According to PET-OMat-S (machine-learned potential), orthorhombic ordered TiTa<sub>0.5</sub>Nb<sub>0.5</sub>SiGe (Pmm2) (2/2 SL) has a volume of 16.1 Å³/atom.
According to r2SCAN meta-GGA, trigonal H<sub>2</sub>CaCdO<sub>2</sub>Cl<sub>2</sub> (P3m1) (2/2 SL) has a volume of 15.5 Å³/atom.
At the DFT-LDA level, monoclinic Ga<sub>2</sub>ScAlAs<sub>4</sub> (Pm) (1/1 SL) shows a mean electron effective mass of 0.05 m_e.
At the DFT-LDA level, a sheet of vanadium(IV) sulfide (bilayer, 180° twist, S on top of V) (remark: doubtful) shows a work function of 6.28 eV.